{"formula": "Al3B3Sb4As2", "sg": "P3m1, #156", "xc": "PET-OMAD-S (machine-learned potential)", "volume per atom [A^3/atom]": 21.4}